1. NaTaWB6 (R-3m): r²SCAN ρ_calc 9.31 g cm⁻³, energy relative to competing phases 40 meV atom⁻¹, E_coh per atom 6.39 eV/atom, total density of states (TDOS) at EF 0.09 per eV per atom
2. CaZnAs4 (I41/a): r²SCAN ρ_calc 4.58 g cm⁻³, energy relative to competing phases 170 meV atom⁻¹, E_coh per atom 2.90 eV/atom
3. Nd3Gd(BO3)4 (Pm): r²SCAN ρ_calc 5.92 g cm⁻³, energy relative to competing phases 10 meV atom⁻¹
4. CaLu2Te4 (P2/m): r2SCAN+rVV10 ρ_calc 6.49 g cm⁻³, energy relative to competing phases 13 meV atom⁻¹, E_coh per atom 4.70 eV/atom; vs observed: CaLu2Te4 (rhombohedral): density = 6.42 g/cm³
5. LaSbSe (P4/nmm): r2SCAN+rVV10 ρ_calc 6.75 g cm⁻³, energy relative to competing phases -120 meV atom⁻¹, E_coh per atom 5.02 eV/atom, total density of states (TDOS) at EF 0.08 per eV per atom
6. Si2PF11 (P3m1): r2SCAN+rVV10 ρ_calc 2.29 g cm⁻³, energy relative to competing phases 14 meV atom⁻¹, E_coh per atom 4.78 eV/atom
7. langbeinite-type K2Mg2Be3F12: r²SCAN ρ_calc 2.65 g cm⁻³, energy relative to competing phases 1 meV atom⁻¹, E_coh per atom 4.98 eV/atom
8. calcium pyrotantalate (P21): r²SCAN ρ_calc 6.55 g cm⁻³, energy relative to competing phases -9 meV atom⁻¹, E_coh per atom 6.96 eV/atom
9. CsCd2Sb2 (I4/mmm): r2SCAN+rVV10 ρ_calc 5.91 g cm⁻³, energy relative to competing phases 36 meV atom⁻¹, E_coh per atom 2.15 eV/atom, total density of states (TDOS) at EF 0.32 per eV per atom
10. Cs2MgH4 (I4/mmm): r2SCAN+rVV10 ρ_calc 3.69 g cm⁻³, energy relative to competing phases -1 meV atom⁻¹, E_coh per atom 2.18 eV/atom
11. K4CaZnO4 (I222): r²SCAN ρ_calc 2.98 g cm⁻³, energy relative to competing phases 68 meV atom⁻¹, E_coh per atom 3.52 eV/atom
12. GaPH2I2 (C2221): r²SCAN ρ_calc 3.40 g cm⁻³, energy relative to competing phases -23 meV atom⁻¹, E_coh per atom 2.61 eV/atom
13. In4SiS4 (Cc): r2SCAN+rVV10 ρ_calc 4.48 g cm⁻³, energy relative to competing phases 92 meV atom⁻¹, E_coh per atom 3.61 eV/atom
14. tungsten(VI) oxide (P21/c): r²SCAN ρ_calc 7.13 g cm⁻³, E_coh per atom 6.43 eV/atom; vs observed: WO3 (triclinic, P-1): density = 7.16 g/cm³, cohesive energy = 6.3084 eV per atom (0 K)
15. Li2TlIn (Fm-3m): GGA-PBEsol ρ_calc 7.17 g cm⁻³, total density of states (TDOS) at EF 0.31 per eV per atom
16. Ba3In2MoO9 (P-3m1): r²SCAN ρ_calc 6.77 g cm⁻³, energy relative to competing phases 8 meV atom⁻¹, E_coh per atom 5.34 eV/atom
17. TiO2 (Pnma): r²SCAN ρ_calc 4.53 g cm⁻³, energy relative to competing phases 64 meV atom⁻¹, E_coh per atom 6.72 eV/atom; vs observed: density = 3.87 g/cm³ (TiO2-R (ramsdellite)); TiO2 (phase not stated): cohesive energy = 6.609 eV per atom (enthalpy of atomisation at 298.15 K)
18. Pd3Hg2S2 (R-3m): r²SCAN ρ_calc 9.61 g cm⁻³, energy relative to competing phases 1 meV atom⁻¹, E_coh per atom 3.08 eV/atom, total density of states (TDOS) at EF 0.35 per eV per atom
19. BiNbHTe (R3m): GGA-PBE ρ_calc 8.11 g cm⁻³, energy relative to competing phases 41 meV atom⁻¹, E_coh per atom 3.77 eV/atom, total density of states (TDOS) at EF 0.87 per eV per atom
20. Ca2ZnAlGe2 (P-6m2): GGA-PBE ρ_calc 3.85 g cm⁻³, energy relative to competing phases 44 meV atom⁻¹, E_coh per atom 3.11 eV/atom, total density of states (TDOS) at EF 0.49 per eV per atom
21. Zr2NbCN2 (I4/mmm): r²SCAN ρ_calc 7.37 g cm⁻³, energy relative to competing phases 14 meV atom⁻¹, E_coh per atom 7.33 eV/atom, total density of states (TDOS) at EF 0.29 per eV per atom
22. Ba2NiWO6 (Fm-3m): r2SCAN+U ρ_calc 7.70 g cm⁻³, energy relative to competing phases -31 meV atom⁻¹
23. cesium silver bismuth chloride double perovskite (Fm-3m): r²SCAN ρ_calc 4.17 g cm⁻³, energy relative to competing phases -18 meV atom⁻¹, E_coh per atom 3.02 eV/atom
24. BeGeF6 (R-3): r2SCAN+U ρ_calc 4.15 g cm⁻³
25. SrSnN2 (I-42d): r²SCAN ρ_calc 5.72 g cm⁻³, energy relative to competing phases -27 meV atom⁻¹, E_coh per atom 4.15 eV/atom
26. V4CuAsN2 (P-6m2): GGA-PBE ρ_calc 6.63 g cm⁻³, energy relative to competing phases 169 meV atom⁻¹, E_coh per atom 5.44 eV/atom, total density of states (TDOS) at EF 0.75 per eV per atom
27. ThSnSb (P4/nmm): r2SCAN+rVV10 ρ_calc 8.95 g cm⁻³, energy relative to competing phases 31 meV atom⁻¹, E_coh per atom 4.98 eV/atom, total density of states (TDOS) at EF 0.60 per eV per atom
28. GeBrF (P21/c): r2SCAN+rVV10 ρ_calc 4.14 g cm⁻³, energy relative to competing phases 23 meV atom⁻¹, E_coh per atom 3.51 eV/atom
29. Li5Sb (P6/mmm): r²SCAN ρ_calc 2.46 g cm⁻³, energy relative to competing phases 22 meV atom⁻¹, E_coh per atom 2.21 eV/atom, total density of states (TDOS) at EF 0.09 per eV per atom
30. GaO (P63/mmc): r2SCAN+rVV10 ρ_calc 5.62 g cm⁻³, energy relative to competing phases 143 meV atom⁻¹, E_coh per atom 4.59 eV/atom
31. NaLi2Ir (Fm-3m): DFT-LDA ρ_calc 6.68 g cm⁻³, total density of states (TDOS) at EF 0.21 per eV per atom
32. UIr3B2 (P6/mmm): r2SCAN+rVV10 ρ_calc 17.26 g cm⁻³, energy relative to competing phases -36 meV atom⁻¹, E_coh per atom 7.49 eV/atom, total density of states (TDOS) at EF 0.46 per eV per atom